Calculated properties

Formula; Space group; System; Functional; Remark; Result
ordered Ga₀.₇₅Al₀.₂₅P; P-43m; Cr-on-Ga substitution (Cr(Ga)), alloy with an ordered atomic arrangement; DD-RSH-CAM; "less sure for a partly filled d or f shell; a charge may not be stable; this method missed its lab check"; "(1-/2-) defect level above the top of the valence band 2.37 eV; (1-/2-) defect level below the bottom of the conduction band 0.01 eV"
elementary step HCHO* ⟶ CH₂* + O* on a Ru(0001) surface precovered with 2,3-dimethylbutadiene at 1.3 nm⁻²; -; 1.59 nm² cell, dmbd: 2,3-dimethylbutadiene; harmonic transition-state theory on optB88-vdW//rev-vdW-DF2; "the same calculation in rev-vdW-DF2 missed its lab check on clean surfaces' barriers; any barrier to entering the layer is left out"; log10 of the reactive sticking probability at 300 °C, assuming no blocking by the layer 0.0
RhSi; Pnma; Ni diffusing by the vacancy mechanism, Si-substitutional, in a pair with V_Si, axes chosen so that c > a > b; PBEsol on r²SCAN geometries; "not checked against measurements; activation energies built on it missed their lab check"; "energy barrier for migration parallel to [010] 0.40 eV; upper bound on the migration barrier for three-dimensional diffusion 1.78 eV; maximum saddle-point energy of the dopant-moving jumps, with the lowest dopant–vacancy pair as zero 0.26 eV"
CoGe₂Y; Cmcm; (101) single crystal, in-plane transport perpendicular to [10-1], fully diffuse surface scattering (p = 0); r²SCAN + a Boltzmann size-effect model; "not checked against measurements; its bulk resistivity comes from a calculation that missed its lab check"; "film resistivity ρ at t = 5 nm, T = 295 K 110 μΩ-cm; film resistivity ρ at t = 10 nm, T = 295 K 83.1 μΩ-cm; film resistivity ρ at t = 20 nm, T = 295 K 69.8 μΩ-cm"
CTa; Fm-3m; pure shear stress on the (111) plane in the [11-2] direction; DFT (r2SCAN); -; minimum phonon frequency over q-points commensurate with a small supercell at a shear strain of 10.5% (excluding acoustic modes at Γ, imaginary given as negative) 0.22 THz
surface-hydroxylated anatase TiO₂(001) (4.7 OH_t/nm²); -; N atom (bonded to N and C) of intact adsorbed benzotriazole, surface coverage 0.78 nm⁻²; HSE06 ΔSCF on r²SCAN+rVV10 geometries; "its lab check passed, but had no case like this; the real surface's full reconstruction is left out"; BE(N 1s) relative to E_vac of the surface prior to adsorption (single-line experimental calibration) 405.46 eV
HBr* → Br* + H* bond scission on Al-terminated Al₃Ti (110) pre-covered with 8.6 Br nm⁻²; -; A = 1.4 nm²; RPBE//rev-vdW-DF2; "the surface itself rearranges; the layer rearranges into a lower form than its reference; the layer has a lower arrangement that the search missed; counts from the reactant's rearranged layer; may include a further rebuilding of the surface"; reaction barrier measured from the adsorbed reactant 1.52 eV
hydroxylated α-cristobalite SiO₂(101) (single silanols, 4.9 OH/nm²); -; band of the bend of OH bonded to Si (one mode per cell) at the reacting site after the step O-H* + Ir(EtCp)(cod) → O-Ir(cod)* + EtCpH (cod = 1,5-cyclooctadiene), simulation cell of 1.6 nm²; r²SCAN+rVV10; the product may have lower forms; relative weight of the specified vibration in the band 61 %
beta-Ga2O3; C2/m; Ca on Ga's site next to Li on Ga's site, charge -2, spin 1/2, on the Ga site with 4 O at a mean 1.84 Å and the Ga site with 6 O at a mean 2.00 Å, about C1 symmetry, nucleus: Ga with 6 O at 1.93 to 2.03 Å, 1.93 Å from the atom with the most spin; hybrid DFT (HSE06); the isotropic part lacks core polarization; "isotropic hyperfine parameter a(⁶⁹Ga) -85.1 MHz; anisotropic part (A∥ − a_iso)/2 of the ⁶⁹Ga hyperfine interaction -0.82 MHz"
bilayer of GaSe-type Ga2SeTe (Te-Ga-Ga-Se from the bottom) on ZrSe2 in AbC AccA stacking; -; stacking written from the bottom layer up, anion sites capitalized, lattice mismatch fully accommodated by strain; optB86b-vdW; "not checked against measurements; rough, as the gap is nearly or fully closed"; "valence-band maximum (VBM) vs. vacuum above the slab -5.239 eV; E_CBM − E_vac (top side) -5.242 eV"
zinc-blende GaP; F-43m; Te on P's site next to interstitial H, charge +1, spin 1/2, about Cs symmetry, nucleus: Ga with 4 P at 2.36 to 2.62 Å, with the most spin; hybrid DFT (HSE06); "this charge is never the stable one; the isotropic part lacks core polarization"; "isotropic hyperfine parameter a(⁶⁹Ga) 1216 MHz; anisotropic part (A∥ − a_iso)/2 of the ⁶⁹Ga hyperfine interaction 65.5 MHz"
perovskite SrZrO3 with 1 Sr for Zr and 1 O vacancy in 8 formula units; -; lowest arrangement found, stress-free, space group P1, pseudocubic axes a ≤ b ≤ c; DFT (PBEsol); "the same calculation in r2SCAN+rVV10 missed its lab check; the cell is polar, so this may be a frozen ferroelectric's response"; "polar soft-mode frequency ω_SM along a 228 cm^-1; soft-mode frequency ω_s in the b direction 191 cm^-1; soft TO mode frequency for E ∥ c 199 cm^-1; Δε_soft/ε_ion along a 0.07; soft-mode fraction of the ionic dielectric constant along b 0.14; soft-mode fraction of the ionic dielectric constant along c 0.13"
wurtzite GaN; -; Mn-on-Ga substitution neighboring a F-on-N substitution (Mn(Ga)–F(N)), total magnetic moment 4 μB for q = +2 and 5 μB for q = +1; DD-r²SCAN; such barriers missed their lab check, and real ones can be far lower; "classical barrier for electron capture at charge state +2 (configuration-coordinate diagram) 1.32 eV; non-radiative electron-capture barrier by Marcus theory, starting from charge state +2 1.51 eV; hole capture barrier from Marcus theory (initial charge state +1) 0.01 eV"
gas-phase ion-pair formation e⁻ + TaCl4(SMe) → TaCl3(SMe)⁺ + Cl⁻ + e⁻; -; -; CCSD(T)//ωB97X-D3(BJ); not checked against measurements; thermochemical threshold at 0 K 7.03 eV
the reaction AlBr2* → AlBr* + Br* on Mo(110); -; -; harmonic transition-state theory on r²SCAN+rVV10//rev-vdW-DF2; "the same calculation in rev-vdW-DF2 missed its lab check on barriers; no saddle, as the path falls straight to the products"; "decadic logarithm of the forward rate coefficient in s⁻¹ at 200 °C 12.8; decadic logarithm of the forward rate coefficient in s⁻¹ at 300 °C 12.7; decadic logarithm of the forward rate coefficient in s⁻¹ at 400 °C 12.6; 300 °C reverse rate constant per site at unit coverages, log10(k/s⁻¹) 5.5"
monoclinic O₂Zr; P2₁/c; Bi-on-Zr substitution (Bi(Zr)), total magnetic moment 0 μB for q = +1 and 1 μB for q = 0; hybrid DFT (HSE06); "one charge is never the lowest (negative U); such barriers missed their lab check, and real ones can be far lower"; non-radiative electron-capture barrier by Marcus theory, starting from charge state +1 1.02 eV
AlRh; Pm-3m; Fe diffusing by the vacancy mechanism, substitutional on the Rh site, paired with V_Rh; RPBE on r²SCAN geometries; not checked against measurements; solute–vacancy binding enthalpy at 0 K (positive when the pair is bound) -0.07 eV
bare Au(111) substrate; -; ordered monolayer of the amine C18H39N (R-NH2 → RNH2*, R = octadecyl); r²SCAN+rVV10 on rev-vdW-DF2 geometries; "this kind of calculation missed its lab check; without the herringbone reconstruction; at one density or more, not every molecule is bonded to the surface"; surface coverage that minimizes the energy per molecule (out of 3.92, 4.58 and 5.49) 5.49 molecules/nm²
Zr-site co-substituted SrZrO₃ perovskite (1 In + 1 Nb, 8-f.u. cell); -; lowest in energy of the arrangements tried, relaxed to σ_ij = 0, P-1 space group; r²SCAN+rVV10; not checked against measurements; "mean bond distance around Sr 2.671 Å; shortest Sr bond length 2.478 Å; effective number of nearest neighbors around Sr 7.9; maximum displacement of strontium atoms from their ideal sites 0.22 Å; mean bond distance around Zr 2.094 Å; shortest Zr bond length 2.057 Å"
ordered Hf₀.₅Zr₀.₅O₂; Pc; O vacancy neighboring a Sc-on-Hf substitution (V(O)–Sc(Hf)), polar orthorhombic phase, Hf and Zr in alternate (001) planes, charge +2, spin 1/2, on the O site with 2 Hf and 1 Zr at a mean 2.11 Å, about C1 symmetry, nucleus: O with 2 Zr at 2.02 to 2.30 Å and 1 Hf at 2.11 Å, 2.54 Å from the atom with the most spin; r²SCAN on HSE06 geometries; -; site spin magnetisation (Voronoi-cell integration) 0.136 electrons
amorphous oxide of Ga and Zn in the atomic ratio 1:1; -; hydroxyl's O at interstitial H (charge +1); HSE06 ΔSCF on r²SCAN geometries; "a learned potential made the glass; some sites include a lasting rearrangement of the glass"; 1σ of the O 1s CLS (N = 32 sites) 0.36 eV
HF₂⁻-induced Si–Si cleavage of Si(OH)₃-SiF₃ in water (cluster model for Si); -; associative pathway, 3 additional explicit waters, etchant concentration 1 mol/L; LC-ωPBE-D3(BJ)/SMD//B3LYP-D4; this method missed its lab check; "overall free-energy barrier ΔG‡ (25 °C, largest climb from the reactants or any earlier minimum) 34.8 kJ mol⁻¹; log10 of the Eyring rate constant per bond (s⁻¹) at 25 °C and 1 M etchant 6.7"
gallium on the silicon site near the interface of Si₃N₄ on polar-face Al₀.₂₅Ga₀.₇₅N; -; 0.8 Å into the amorphous Si3N4 from interface 2, the N face, (000-1), of Al0.25Ga0.75N against Si3N4, at a site bonded to 4 N; HISS; "one site in one model; the same calculation in HSE06 missed its lab check"; 0/-1 trap level above the Al₀.₂₅Ga₀.₇₅N valence band edge 1.44 eV
amorphous mixed oxide of indium, gallium and zinc in the atomic proportions 2:1:3; -; "Zn atom (bonded to 3 O; to 4 O without the defect; 2.60 Å from the defect) at interstitial H (charge +1; as a hydroxyl; nearest metals In at 2.5 Å, Zn at 2.6 Å, In at 2.6 Å, Zn at 2.7 Å and Zn at 2.8 Å)"; DFT (r2SCAN); "not checked against measurements; a learned potential made the glass; without the cell's charged background, about 0.2 eV higher per unit of positive charge; with the core hole its sign may differ"; "initial-state Zn 1s binding energy relative to the average for zinc in the defect-free film 0.73 eV; initial-state contribution to the Zn 1s binding energy shift, referenced to the same atom with no defect present 0.26 eV"